First-principles data

Task: estimate the r2SCAN+rVV10 result for Ca₃Mn₂ZnP₄ (space group P3m1).
Answer: volume per atom 21.2 A^3/atom